Calculated properties

r2SCAN run on orthorhombic Mn2Nd [Ama2] (remark: 4f levels left out) finished: calculated band gap E_g = 0.00 eV
r2SCAN+rVV10 run on orthorhombic Au3Ba3P2 [Cmcm] finished: shortest Au–P distance = 2.43 angstrom, shortest Ba–Au distance = 3.31 angstrom, shortest Ba–P distance = 3.35 angstrom
r2SCAN+rVV10 run on PaSnSe3 [P21/m] finished: electron effective mass = 0.61 mₑ
r2SCAN run on tetragonal Sn2InAgBa [I-4m2] finished: DOS at E_F with SOC = 0.20 per eV per atom
r2SCAN run on rhombohedral SnPd4Mg2Ca [R-3m] finished: EFG V_zz (Ca) = 0.82 ×10²¹ V/m², EFG asymmetry parameter η at the Ca site = 0.00, unsigned quadrupole coupling constant (QCC) of Ca = 0.808 MHz, maximum calcium nuclear quadrupole resonance (NQR) frequency = 0.173 MHz, EFG V_zz (Mg) = -0.04 ×10²¹ V/m², EFG asymmetry parameter η at the Mg site = 0.00
HSE06 run on hexagonal lithium astatide (LiAt) [P63mc] finished: calculated band gap E_g = 4.11 eV
r2SCAN run on Zn2Ga [Cmcm] finished: smallest zinc–zinc separation d_min = 2.57 angstrom, shortest Zn–Ga distance = 2.65 angstrom
r2SCAN run on orthorhombic Pt2RhY5 [Pbam] finished: average volume of yttrium atoms by Bader partitioning = 17.2 Å^3, average volume of rhodium atoms by Bader partitioning = 36.3 Å^3, average volume of platinum atoms by Bader partitioning = 37.1 Å^3
r2SCAN run on tetragonal ZnMg4Y5 [P4/mmm] finished: modulus of rigidity = 28.4 GPa, Young's modulus E = 70.9 GPa, Poisson's ratio σ = 0.25, mass per unit volume = 3.78 g cm⁻³, bulk modulus of elasticity = 47.3 GPa, A_U = 2.1
r2SCAN run on Zr6CN3 [R3] finished: DOS at E_F = 0.61 per eV per atom
r2SCAN run on cubic ZnTi6Sb [Pm-3], 121Sb nuclear gamma resonance (NGR) spectrum finished: Sb isomer shift δ (vs. InSb) = 2.77 mm/s, signed quadrupole coupling constant (QCC) of Sb = 0.26 mm/s, EFG V_zz (Sb) = -0.59 ×10²¹ V/m², EFG asymmetry parameter η at the Sb site = 0.11
r2SCAN run on tetragonal Ag4MgSc3 [P4/mmm] finished: ΔH_f = -0.25 eV atom⁻¹
r2SCAN run on tetragonal Pt3IrSc2Si4 [P-4m2] finished: unscreened intraband plasma energy = 4.39 eV, smallest principal value of unscreened ħω_p = 4.27 eV, position of the lowest plasmon resonance = 19.72 eV, solar energy absorption of an opaque layer = 48 %, visible light transmittance of a 10 nm film = 27 %, width of the energy range where the principal components of Re ε differ in sign = 0.00 eV
r2SCAN run on monoclinic Ga11RhLa [C2/m] finished: number of 4s electrons per gallium atom in filled states = 1.1, occupied Ga 4s band centre relative to E_F = -5.95 eV, number of 4p electrons per gallium atom in filled states = 1.9, occupied Ga 4p band centre relative to E_F = -4.24 eV
r2SCAN run on orthorhombic VZrCuS4 [Imma] finished: unsigned quadrupole coupling constant (QCC) of Zr = 7.56 MHz, maximum zirconium nuclear quadrupole resonance (NQR) frequency = 2.26 MHz, EFG V_zz (V) = 3.84 ×10²¹ V/m², EFG asymmetry parameter η at the V site = 0.67, unsigned quadrupole coupling constant (QCC) of V = 4.83 MHz, maximum vanadium nuclear quadrupole resonance (NQR) frequency = 0.985 MHz
r2SCAN run on Mn2VGe [Fm-3m] finished: modulus of rigidity = 46.3 GPa, Young's modulus E = 122 GPa, Poisson's ratio σ = 0.31, mass per unit volume = 6.98 g cm⁻³, bulk modulus of elasticity = 109 GPa, A_U = 11